Task: estimate the r2SCAN+rVV10 result for the band of the antisymmetric Si-N stretch of NH bonded to two Si (one mode per cell) at the reacting site after the step N-H* + HfBr4 → N-HfBr3* + HBr on β-Si₃N₄(0001) with 6.0 NH₂/nm² and 6.0 NH/nm² (cell covering 1.5 square nanometres) (remark: such values missed their lab check in r2SCAN+rVV10; the product may have lower forms).
Answer: harmonic wavenumber 969 cm-1